{"compound": "Y6PtAs2Te3", "space_group": "C2/m", "method": "r2SCAN+rVV10", "states at the Fermi level per eV per atom of its element (Y 4d)": 0.66, "states at the Fermi level per eV per atom of its element (Pt 5d)": 0.090, "states at the Fermi level per eV per atom of its element (As 4s)": 0.003, "states at the Fermi level per eV per atom of its element (As 4p)": 0.067, "states at the Fermi level per eV per atom of its element (Te 5s)": 0.006, "states at the Fermi level per eV per atom of its element (Te 5p)": 0.090}
{"compound": "NaLaTeS", "space_group": "R-3m", "method": "r2SCAN+rVV10", "hole mass (in the ab plane) [m_e]": 1.6, "hole mass (along c) [m_e]": 5.0}